{"compound": "AlNaS5Zn3", "space_group": "No. 19", "method": "r2SCAN+rVV10", "rigidity modulus [GPa]": 31, "Young's modulus (Y) [GPa]": 81}
{"compound": "Li3PSe4", "space_group": "Pmn21", "method": "the study of doping limits (r2SCAN, against HSE06's band edges)", "EC − EF at the n-type doping limit [eV]": 1.01}
{"compound": "ScMg2Ni", "space_group": "Cmcm", "system": "(010) surface, slab: large", "method": "RPBE", "ΔE_OH* (RPBE) [eV]": -1.45, "ΔE_H2O* (RPBE) [eV]": -0.49, "RPBE adsorption energy difference (OH minus H2O) [eV]": -0.96}
{"compound": "ordered Hf0.5Zr0.5C", "space_group": "No. 166", "system": "isolated Cu solute atom", "method": "DFT (r2SCAN)", "solution energy of Cu [eV]": 2.40, "enthalpy of dissolution per Cu atom at saturation [eV]": 2.43, "change in supercell volume due to one Cu atom [Å3]": 10.0, "ΔH_sol(saturation) − ΔH_sol(elemental reference) [eV]": 0.03}
{"compound": "tantalum (Ta)", "space_group": "No. 213", "method": "DFT (r2SCAN)", "rigidity modulus [GPa]": 17, "Young's modulus (Y) [GPa]": 50, "measured": "Ta (bcc, Im-3m): shear modulus 69.2 GPa, Young's modulus 185.7 GPa (polycrystal, 298 K)"}
{"compound": "CsSe2TeTh2", "space_group": "No. 164", "method": "DFT (r2SCAN)", "net magnetic moment μ [μB/atom]": 0.0}
{"compound": "Be3Ga2Hf3O12", "space_group": "No. 230", "method": "DFT (r2SCAN)", "V/N [Å^3/atom]": 9}
{"compound": "(100)-oriented AlAs2InS2Zn2 surface", "space_group": "No. 4", "method": "DFT (r2SCAN)", "E_vac − E_VBM [eV]": 5.2}
{"compound": "AlN4PZn2", "space_group": "No. 31", "method": "hybrid DFT (HSE06)", "calculated smallest direct band-gap energy Eg,dir [eV]": 4.21, "ρ [g/cm^3]": 4.88, "E_compound − E_competing phases [meV/atom]": -8}
{"compound": "Li2N9Sc3Zr5", "space_group": "No. 10", "method": "DFT (r2SCAN)", "V/N [Å^3/atom]": 11}
{"compound": "ZrCoP", "space_group": "P-62m", "method": "DFT (r2SCAN)", "maximum on-site magnetic moment [μB]": 0.90, "saturation magnetisation μ_0M_s [T]": 0.00, "absolute spin polarisation at the Fermi level [%]": 0.00, "energy of the lowest non-ferromagnetic order relative to the ferromagnetic state [meV per magnetic atom]": -17}
{"compound": "AlBeNi3Si", "space_group": "No. 156", "method": "DFT (r2SCAN)", "K0 [GPa]": 197}
{"compound": "CrN3Pr", "space_group": "No. 15", "method": "MS2", "remark": "4f moments left out", "net magnetic moment μ [μB/atom]": 0.0}
{"compound": "In23MoS6Se30", "space_group": "No. 8", "method": "r2SCAN+rVV10", "V/N [Å^3/atom]": 26}
{"compound": "RhVO4", "space_group": "Cc", "method": "DFT (r2SCAN)", "enthalpy of formation [eV per atom]": -1.8}
{"compound": "Co2Ga3", "space_group": "No. 164", "method": "DFT (r2SCAN)", "V/N [Å^3/atom]": 13}
{"compound": "AsRbS6", "space_group": "No. 11", "method": "r2SCAN+rVV10", "V/N [Å^3/atom]": 27}
{"compound": "CaIn2Pd", "space_group": "No. 63", "method": "DFT (r2SCAN)", "net magnetic moment μ [μB/atom]": 0.0}
{"compound": "Al6Ni9Si10", "space_group": "No. 44", "method": "DFT (r2SCAN)", "ρ [g/cm^3]": 4.93, "E_compound − E_competing phases [meV/atom]": 20, "E_coh [eV per atom]": 4.90, "density of states at the Fermi energy [per eV per atom]": 0.20}
{"compound": "Al2Co3Fe2Ni", "space_group": "No. 224", "method": "DFT (r2SCAN)", "enthalpy of formation [eV per atom]": -0.4}
{"compound": "(100)-oriented BiBr4Cu surface", "space_group": "No. 88", "method": "the study of adsorption in HSE06+D4 (starting from r2SCAN's structures)", "energy of adsorption of CO from the D4-corrected HSE06 hybrid functional [eV]": -0.66}
{"compound": "(110)-oriented N3OZr4 surface", "space_group": "No. 221", "method": "DFT (PBEsol)", "E_surf [J/m²]": 2.2}
{"compound": "Al2FeMgOs2Ru3Si7", "space_group": "No. 2", "method": "r2SCAN+rVV10", "K0 [GPa]": 202}
{"compound": "(110)-oriented Cu2Ni5Zn6 surface", "space_group": "No. 217", "method": "RPBE", "remark": "relaxed again to a volume 8% larger than its try's", "energy of hydrogen adsorption with the revised Perdew–Burke–Ernzerhof (RPBE) functional [eV]": -0.39, "ΔE_OH* (RPBE) [eV]": -0.18, "RPBE adsorption energy of H relative to that of OH [eV]": -0.21}
{"compound": "As4Be2GeSn", "space_group": "No. 17", "method": "r2SCAN+rVV10", "ρ [g/cm^3]": 5.08, "E_compound − E_competing phases [meV/atom]": 13, "E_coh [eV per atom]": 3.68}
{"compound": "ZnBe3Se4", "space_group": "P-43m", "method": "hybrid DFT (HSE06)", "calculated smallest direct band-gap energy Eg,dir [eV]": 3.56, "bandgap calculated with spin–orbit coupling (SOC) [eV]": 3.41, "ρ [g/cm^3]": 4.58, "E_compound − E_competing phases [meV/atom]": 31}
{"compound": "(0001)-oriented GeSc2Tc3 surface", "space_group": "No. 194", "method": "RPBE", "energy of nitrogen adsorption with the revised Perdew–Burke–Ernzerhof (RPBE) functional [eV]": -0.90, "energy of oxygen adsorption with the revised Perdew–Burke–Ernzerhof (RPBE) functional [eV]": -0.78, "difference in energy of adsorption (N minus O) at the GGA-RPBE level [eV]": -0.12}
{"compound": "Fe2Pd5Pt2", "space_group": "No. 12", "method": "DFT (r2SCAN)", "rigidity modulus [GPa]": 63, "Young's modulus (Y) [GPa]": 170}
{"compound": "Ba8Fe3MnS16", "space_group": "No. 6", "method": "r2SCAN+rVV10", "V/N [Å^3/atom]": 26}
{"compound": "Ga2Li3N3", "space_group": "No. 166", "method": "hybrid DFT (HSE06)", "V/N [Å^3/atom]": 10}
{"compound": "CsY2Te3", "space_group": "P-3m1", "system": "(01-13) surface", "method": "r2SCAN+rVV10", "E_surf [J/m²]": 0.5}
{"compound": "tin disulfide (SnS2)", "space_group": "No. 62", "method": "r2SCAN+rVV10", "K0 [GPa]": 52, "measured": "SnS2 (berndtite, P-3m1): bulk modulus 29 GPa (single crystal, linear P-V fit to 5 GPa, static compression)"}